First-principles data

amorphous HfO2 surface with an OH density of 6.7 nm⁻², 1,2-ethanedithiol adsorbed, 1.19 nm² periodic slab model / ωB97M-V//r²SCAN+rVV10 (remark: not checked against measurements; one patch of a glass that a learned potential made) / molecular adsorption energy (negative if bound) -1.21 eV
a-InGaZnO4 (cooling rate 270 K/ps), Zn atom (neighbours O at 1.87, 1.87, 2.07 and 2.08 Å; H at 1.85 Å; nearest metal Zn at 2.81 Å; 1.85 Å from the defect) at interstitial H (charge 0; as H on metal; nearest metals Zn at 1.7 Å, Zn at 1.9 Å, In at 2.7 Å, Ga at 2.9 Å and Ga at 3.1 Å) / r2SCAN (remark: a learned potential made the glass; the structure isn't a minimum in HSE06; the isotropic part lacks core polarization; this form is never the stable one in HSE06) / isotropic ⁶⁷Zn hyperfine coupling -49.1 MHz / principal ⁶⁷Zn hyperfine value (smallest in size) -34.3 MHz / principal ⁶⁷Zn hyperfine value (middle in size) -43.5 MHz / principal ⁶⁷Zn hyperfine value (largest in size) -69.6 MHz